Compound & Symmetry & System & Method & Remark & Result \\
\hline
monoclinic Ag$_{3}$Al(001) & C2/c & film 11.7 angstroms in thickness & HSEsol & doubtful: it includes the strain energy of another functional's geometry & E$_{surf}$ 1.00 J m-2 \\
stibnite (Sb$_{2}$S$_{3}$) & - & substitutional platinum impurity at the antimony site (3-fold site), site fraction 1/16 & rVV10 & - & ΔE$_{sub}$ 1.02 eV \\
rhombohedral Mn$_{2}$Cr$_{3}$AlSe$_{8}$ & R$\bar{3}$m & neutral aluminum on the chromium site, pure-element reservoirs, 28-atom supercell & DFT (PBEsol) & - & energy of formation -0.98 eV \\
ullmannite-type IrSbS(001) & - & film 6.0 angstroms in thickness & DFT (PBEsol) & - & E$_{surf}$ 1.24 J m-2 \\